a 0.95-micrometre layer of Al3GaSb4 containing 1 × 10¹⁵ dopant atoms per cubic centimetre was studied in VASP (mBJ) (remark: an upper limit), where its log10 of the tunneling current density at breakdown equals -20 A/cm².